Compound; Space group; Method; Result
CaLa2Ni2; Cmmm; MACE-MPA-0 (machine-learned potential); "shear modulus (Hill average) 14.80 GPa; Young's modulus (Hill average) 39.21 GPa; Poisson's ratio (Hill average) 0.324; longitudinal speed of sound in a polycrystal 3.240 km/s; transverse speed of sound in a polycrystal 1.652 km/s; elastic Debye temperature 184.5 K"
Al₂GaGe₂RhSc₃; Amm2; SevenNet-0 (machine-learned potential); "shear modulus (Hill average) 25.66 GPa; Young's modulus (Hill average) 70.50 GPa; Poisson's ratio (Hill average) 0.374; longitudinal speed of sound in a polycrystal 4.876 km/s; transverse speed of sound in a polycrystal 2.188 km/s; elastic Debye temperature 283.3 K"
Ca4Pt3; R-3m; MACE-MPA-0 (machine-learned potential); "shear modulus (Hill average) 26.80 GPa; Young's modulus (Hill average) 69.46 GPa; elastic constant C11 91.24 GPa; elastic constant C12 41.30 GPa; elastic constant C13 38.88 GPa; elastic constant C33 89.58 GPa"
NiPd₈Pt₃Tl₄; I4/mmm; MACE-MPA-0 (machine-learned potential); "shear modulus (Hill average) 38.77 GPa; Young's modulus (Hill average) 105.7 GPa; highest zone-centre vibration of the computed cell 158.7 cm⁻¹; energy of mixing from PtPd2Tl and NiPd2Tl in the P4/mmm structure 2.904 meV/atom; Poisson's ratio (Hill average) 0.363; longitudinal speed of sound in a polycrystal 3.586 km/s"